{"formula": "isolated slab with 8 metal-atom layers built from bulk ferroelectric Pca21 ZrO2 in the (101) orientation", "case": "polar c axis, 1 O adsorbed as peroxide per 37 Å² cell on each surface", "xc": "HSE06 on r2SCAN+rVV10 geometries", "remark": "not checked against measurements", "parent bulk phase energy with the monoclinic (P21/c) bulk set to zero [meV per cation]": 62.7}